DFT-r2SCAN gives monoclinic ZrPdCa<sub>2</sub>O<sub>6</sub> (space group P2<sub>1</sub>/c, no. 14) a volume of 12 Å³/atom. r²SCAN+U+rVV10 gives monoclinic VLaF<sub>7</sub> (space group P2<sub>1</sub>/c, no. 14) a volume of 13 Å³/atom. r²SCAN+U predicts that monoclinic Sc<sub>4</sub>FeMn<sub>3</sub>Cu<sub>4</sub>Lu<sub>4</sub>O<sub>20</sub> (space group Pm, no. 6) has a net magnetic moment of 0.0 μB/atom. DFT-r2SCAN gives the (010) surface of Ba5Ti2Tc2O13 (space group Cmcm) a surface energy of 0.4 J/m2.